When the aqueous ligand substitution [MoOF2(OH)(H2O)2] + HF → [MoOF3(H2O)2] + H2O is calculated with PBE0-D3(BJ)/SMD//B3LYP-D4 with 12 explicit outer waters (remark: not checked against measurements, and ωB97M-V/SMD's mean absolute error on binding constants is 1.8 log units), the log10 of the equilibrium constant at 25 °C is 3.2.

We ran PBE0-D3(BJ)/SMD//B3LYP-D4 with 12 explicit outer waters on the aqueous equilibrium [MoOF2(OH)2]⁻ + HF ⇌ [MoOF3(OH)(H2O)]⁻ (remark: not checked against measurements, and ωB97M-V/SMD's mean absolute error on binding constants is 1.8 log units) and found that its log10 of the equilibrium constant at 25 °C is 1.7.

When the ligand exchange reaction [HfCl3(OH)3]²⁻ + Cl⁻ + H⁺ → [HfCl4(OH)2]²⁻ + H2O in water is calculated with ωB97M-V/SMD//B3LYP-D4 with no outer waters and a literature proton hydration energy (remark: not checked against measurements, and ωB97M-V/SMD's mean absolute error on binding constants is 8.1 log units), the log10 of the equilibrium constant at 25 °C is 8.1 and the standard Gibbs energy of reaction at 25 °C is -46.0 kJ/mol.

When the aqueous ligand substitution [Sb(OH)3] + C6H8O7 → [Sb(C6H6O7)(OH)(H2O)] + H2O (ligand, in any protonation state: citrate) is calculated with ωB97M-V/SMD//B3LYP-D4 with 12 explicit outer waters (remark: not checked against measurements, and ωB97M-V/SMD's mean absolute error on binding constants is 1.8 log units), the log10 of the equilibrium constant at 25 °C is 5.8 and the standard Gibbs energy of reaction at 25 °C is -32.9 kJ/mol.

When the aqueous equilibrium [GeCl(OH)3] + Cl⁻ + H⁺ ⇌ [GeCl2(OH)2(H2O)] is calculated with ωB97M-V/C-PCM//B3LYP-D4 with no outer waters and a literature proton hydration energy (remark: not checked against measurements, and ωB97M-V/SMD's mean absolute error on binding constants is 8.1 log units), the log10 of the equilibrium constant at 25 °C is -4.6.

We ran r2SCAN-D4/SMD//B3LYP-D4 with no outer waters on the aqueous equilibrium [Ti(OH)4(H2O)2] + C6H6O ⇌ [Ti(C6H5O)(OH)3(H2O)] + 2 H2O (ligand, in any protonation state: phenolate) (remark: not checked against measurements, and ωB97M-V/SMD's mean absolute error on binding constants is 8.1 log units) and found that its log10 of the equilibrium constant at 25 °C is 1.9.

We ran ωB97M-V/SMD//B3LYP-D4 with 12 explicit outer waters plus a DLPNO-CCSD(T) correction found without them on the reaction [NbO(OH)4(H2O)]⁻ + HF ⇌ [NbOF(OH)3(H2O)]⁻ + H2O in aqueous solution (remark: not checked against measurements, and ωB97M-V/SMD's mean absolute error on binding constants is 1.8 log units) and found that its log10 of the equilibrium constant at 25 °C is 5.4.

When the ligand exchange [B(OH)3] + C4H6O6 → [B(C4H4O6)(OH)] + 2 H2O in water (ligand, in any protonation state: L-tartrate) is calculated with ωB97M-V/C-PCM//B3LYP-D4 with no outer waters (remark: not checked against measurements, and ωB97M-V/SMD's mean absolute error on binding constants is 8.1 log units), the log10 of the equilibrium constant at 25 °C is -3.4.

We ran ωB97M-V/SMD//B3LYP-D4 with no outer waters on the reaction [NbO(OH)4(H2O)]⁻ + H2O2 ⇌ [NbO(O2)(OH)2(H2O)2]⁻ + H2O in aqueous solution (ligand, in any protonation state: peroxide) (remark: not checked against measurements, and ωB97M-V/SMD's mean absolute error on binding constants is 8.1 log units) and found that its log10 of the equilibrium constant at 25 °C is 5.6 and its standard Gibbs energy of reaction at 25 °C is -32.2 kJ/mol.

We ran ωB97M-V/SMD//B3LYP-D4 with 12 explicit outer waters plus a DLPNO-CCSD(T) correction found without them on the aqueous equilibrium [TiOF4]²⁻ + HF ⇌ [TiF5(OH)]²⁻ (remark: not checked against measurements, and ωB97M-V/SMD's mean absolute error on binding constants is 1.8 log units) and found that its log10 of the equilibrium constant at 25 °C is 2.4.

When the aqueous equilibrium [VO(O2)2(H2O)]⁻ + H2O2 ⇌ [VO(H2O2)(O2)2]⁻ + H2O (ligand, in any protonation state: peroxide) is calculated with ωB97M-V/C-PCM//B3LYP-D4 with no outer waters (remark: not checked against measurements, and ωB97M-V/SMD's mean absolute error on binding constants is 8.1 log units), the log10 of the equilibrium constant at 25 °C is -3.3.

When the ligand exchange [Ti(OH)4(H2O)2] + C6H9NO6 → [Ti(C6H6NO6)(OH)(H2O)] + 4 H2O in water (ligand, in any protonation state: nitrilotriacetate) is calculated with ωB97M-V/SMD//B3LYP-D4 with no outer waters (remark: not checked against measurements, and ωB97M-V/SMD's mean absolute error on binding constants is 8.1 log units), the log10 of the equilibrium constant at 25 °C is 19.6 and the standard Gibbs energy of reaction at 25 °C is -112.1 kJ/mol.